DFT results

At the HSE06 level, Na₃Sr₂TaO₆ (Fddd) shows a computed Eg (direct) of 5.45 eV and a computed Eg^SOC of 5.41 eV. According to r2SCAN+U, YCu₃₁O₄₈ (R3) has a shear modulus G of 90 GPa and a Young's modulus of 234 GPa. At the a search for surface states (r2SCAN) level, MgZnAl₂GeTe₃ (Pmm2) shows a computed extent of unoccupied surface states into the band gap of 0.37 eV, a computed extent of occupied surface states into the band gap of 0.53 eV and a computed total extent of surface states into the band gap of 0.90 eV. According to HSE06, K₂Sc₃InSe₆ (C2/m) has a computed Eg (direct) of 2.38 eV and a computed Eg^SOC of 1.71 eV. According to r2SCAN+rVV10, Zr₄Ni₄SnGe₃ (P-43m) has a computed VBM–CBM gap of 0.75 eV. At the r2SCAN level, Ti2RuCu (P4/mmm) shows a heat of formation of -0.41 eV per atom. At the r2SCAN level, Li₂MgPd₂ (P-3m1) shows a shear modulus G of 16 GPa and a Young's modulus of 44 GPa. According to the study of a defect (r2SCAN+rVV10, against HSE06's band edges), the point defect Ga_Ge in ZnGe₂I₆ (P-3m1) has a formation energy of the dopant with the Fermi level at midgap of 0.79 eV. At the HSE06+D3 level, ScGaAl₂S₆ (R3m) shows a net magnetization of 0.00 μ_B/atom. At the r2SCAN level, B₉C₃N₈ (P-4m2) shows a density ρ of 3.43 g/cm^3, a decomposition energy (negative if stable) of 112 meV/atom, an atomization energy per atom of 6.84 eV per atom and an electronic density of states at the Fermi level N(EF) of 0.03 per eV per atom. At the r2SCAN+rVV10 with independent particles and HSE06's gap, where absorption reaches 1 per μm level, Tm₇P₃S₆ (P-31m) (gap: HSE06, wavelength: 589, thickness: 500) (remark: by direct transitions alone, 1.09 eV above the indirect gap) shows a photon energy at which the absorption coefficient reaches 1 μm⁻¹ of 2.12 eV. At the HSE06 level, AgAu₃Sc₄O₈ (P6₃/mmc) shows a computed VBM–CBM gap of 3.09 eV.